DFT results

compound, case, theory, remark, "relative Gibbs energy of TS3 (Si-N scission, 25 °C, separated reactants = 0) [kJ/mol]"
the aqueous cleavage of the Si-N bond of SiF3-NHSiH3 (a cluster model of silicon nitride) by water, "1 further explicit water, in pure water, associative path", PBE0-D3(BJ)/SMD//B3LYP-D4, "this method missed its lab check; no saddle was found, so a constrained structure stands in for it", -5.7